Calculated properties

## a bilayer of PtSSe (S-Pt-Se from the bottom) on SnS2 in AbC BaC stacking, sites lettered from the bottom, anions in capitals, strained to a common lattice
optB86b-vdW results
remark: not checked against measurements; sensitive to the choice of valence shells
energy difference relative to the AbC AcB stacking configuration: -5.06 meV per unit cell
interlayer distance between facing atomic planes: 2.818 Å

## a bilayer of ZrSSe (S-Zr-Se from the bottom) on SnS2 with its upper layer shifted 1/6 of the cell's long diagonal from AbC CbA stacking, sites lettered from the bottom, anions in capitals, strained to a common lattice, AbC AcB is at 1/3
r²SCAN+rVV10 results
remark: not checked against measurements
energy difference relative to the AbC AcB stacking configuration: 37.33 meV per unit cell
interlayer distance between facing atomic planes: 3.406 Å
electrostatic potential of the top vacuum region relative to the bottom one: -92.4 mV

## an antiparallel bilayer of CdI2-type ZnBr2 on SnSe2 in AbC CbA stacking, sites lettered from the bottom, anions in capitals, strained to a common lattice
r²SCAN+rVV10 results
remark: not checked against measurements
energy difference relative to the AbC AcB stacking configuration: 63.08 meV per unit cell
interlayer distance between facing atomic planes: 3.888 Å
electrostatic potential of the top vacuum region relative to the bottom one: 39.9 mV

## HfSSe (S/Hf/Se, bottom to top) atop monolayer SnS2, AbC BaC stacking, site order bottom to top, uppercase = anion, coherently strained layers
optB86b-vdW results
remark: not checked against measurements; sensitive to the choice of valence shells
energy difference relative to the AbC AcB stacking configuration: -12.42 meV per unit cell
interlayer distance between facing atomic planes: 2.967 Å